Simulation summary

formula  functional  remark  result
I-42d CuInSe2(110)/F-43m YPtSb(110) stack  r2SCAN+rVV10 with HSE06 band edges  -  valence band offset of CuInSe2 with respect to YPtSb -0.959 eV; conduction band offset of CuInSe2 with respect to YPtSb -0.860 eV
I4/mmm SrO2(001)/I-4 ZnGa2S4(100) stack  r2SCAN+rVV10 with HSE06 band edges  -  valence band offset of SrO2 with respect to ZnGa2S4 1.65 eV; conduction band offset of SrO2 with respect to ZnGa2S4 2.78 eV
Imm2 SrSi6N8(010) on P42/mnm TiO2(101), fit 3  r2SCAN+rVV10 with HSE06 band edges  -  valence band offset of SrSi6N8 with respect to TiO2 1.22 eV; conduction band offset of SrSi6N8 with respect to TiO2 2.29 eV
P-3m1 SnS2(0001) on Pnma MoO3(100)  r2SCAN+rVV10 with HSE06 band edges  -  valence band offset of SnS2 with respect to MoO3 2.13 eV; conduction band offset of SnS2 with respect to MoO3 1.21 eV
P63mc CdSe(10-10) on Fm-3m BaTe(100)  r2SCAN+rVV10 with HSE06 band edges  -  valence band offset of CdSe with respect to BaTe -0.516 eV; conduction band offset of CdSe with respect to BaTe -1.10 eV
Pm-3m CsAu(100)/Fd-3m Si(100) stack  r2SCAN+rVV10 with HSE06 band edges  -  valence band offset of CsAu with respect to Si -0.518 eV; conduction band offset of CsAu with respect to Si -0.564 eV
F-43m GaAs(110) on P63/mmc WS2(0001)  r2SCAN+rVV10 with HSE06 band edges  -  valence band offset of GaAs with respect to WS2 0.274 eV; conduction band offset of GaAs with respect to WS2 0.0761 eV
Pnma SrGd2O4(001)/Fd-3m Ge(111) stack  r2SCAN+rVV10 with HSE06 band edges  4f levels left out  valence band offset of SrGd2O4 with respect to Ge -2.88 eV; conduction band offset of SrGd2O4 with respect to Ge 1.54 eV
Pn-3m SiC2N4(110) on P-4m2 Ga2AsP(100) [zincblende (110)]  r2SCAN+rVV10 with HSE06 band edges  -  valence band offset of SiC2N4 with respect to Ga2AsP -1.92 eV; conduction band offset of SiC2N4 with respect to Ga2AsP 1.88 eV
Fm-3m Xe(100) on Fd-3m Lu2Ti2O7(100)  r2SCAN+rVV10 with HSE06 band edges  -  valence band offset of Xe with respect to Lu2Ti2O7 -1.30 eV; conduction band offset of Xe with respect to Lu2Ti2O7 1.40 eV
Fm-3m Li2Te(111) on F-43m AlP(110)  r2SCAN+rVV10 with HSE06 band edges  -  valence band offset of Li2Te with respect to AlP 0.0889 eV; conduction band offset of Li2Te with respect to AlP 0.743 eV
P-3m1 La2O2Se(0001)/Pm-3m BaSnO3(100) stack, lattice match 3  r2SCAN+rVV10 with HSE06 band edges  -  valence band offset of La2O2Se with respect to BaSnO3 1.85 eV; conduction band offset of La2O2Se with respect to BaSnO3 2.53 eV
I4_1/a ZrGeO4(001)/Fm-3m CaTe(100) stack  r2SCAN+rVV10 with HSE06 band edges  -  valence band offset of ZrGeO4 with respect to CaTe -4.01 eV; conduction band offset of ZrGeO4 with respect to CaTe -0.214 eV
F-43m ZnSe(110) on I-42d CdSnP2(110)  r2SCAN+rVV10 with HSE06 band edges  -  valence band offset of ZnSe with respect to CdSnP2 -0.467 eV; conduction band offset of ZnSe with respect to CdSnP2 0.676 eV
R-3m SrCN2(01-12)/P31c Si3N4(10-10) stack  r2SCAN+rVV10 with HSE06 band edges  -  valence band offset of SrCN2 with respect to Si3N4 -1.19 eV; conduction band offset of SrCN2 with respect to Si3N4 -2.92 eV
R3m BaTiO3(11-20)/P-62m CaP(10-10) stack  r2SCAN+rVV10 with HSE06 band edges  -  valence band offset of BaTiO3 with respect to CaP -2.73 eV; conduction band offset of BaTiO3 with respect to CaP -0.0853 eV
Fd-3m MgAl2O4(110)/P-4m2 InGaP2(100) [zincblende (110)] stack, lattice match 2  r2SCAN+rVV10 with HSE06 band edges  -  valence band offset of MgAl2O4 with respect to InGaP2 -3.54 eV; conduction band offset of MgAl2O4 with respect to InGaP2 1.95 eV
R-3m KBiS2(10-14) on P-3m1 BaMg2P2(10-11)  r2SCAN+rVV10 with HSE06 band edges  -  valence band offset of KBiS2 with respect to BaMg2P2 -0.996 eV; conduction band offset of KBiS2 with respect to BaMg2P2 -1.06 eV
C2/m AlWO4(20-1)/F-43m GaAs(110) stack  r2SCAN+rVV10 with HSE06 band edges  -  valence band offset of AlWO4 with respect to GaAs -1.45 eV; conduction band offset of AlWO4 with respect to GaAs -0.428 eV
Ia-3 In2O3(100)/Ibam Ba2ZnSb2(010) stack  r2SCAN+rVV10 with HSE06 band edges  -  valence band offset of In2O3 with respect to Ba2ZnSb2 -3.25 eV; conduction band offset of In2O3 with respect to Ba2ZnSb2 -1.26 eV
Pm-3m BaZrO3(100)/P4_2/ncm AuBr(001) stack  r2SCAN+rVV10 with HSE06 band edges  -  valence band offset of BaZrO3 with respect to AuBr -0.105 eV; conduction band offset of BaZrO3 with respect to AuBr 2.07 eV
Pnnm Bi2O2S(021) on R-3m Ba2PCl(01-12), fit 2  r2SCAN+rVV10 with HSE06 band edges  -  valence band offset of Bi2O2S with respect to Ba2PCl -1.45 eV; conduction band offset of Bi2O2S with respect to Ba2PCl -1.93 eV
P63mc AlN(10-10) on Pm-3m CsAu(100)  r2SCAN+rVV10 with HSE06 band edges  -  valence band offset of AlN with respect to CsAu -1.33 eV; conduction band offset of AlN with respect to CsAu 3.24 eV
Imma MgB7(001)/P6_3mc InN(10-10) stack  r2SCAN+rVV10 with HSE06 band edges  -  valence band offset of MgB7 with respect to InN 0.532 eV; conduction band offset of MgB7 with respect to InN 2.00 eV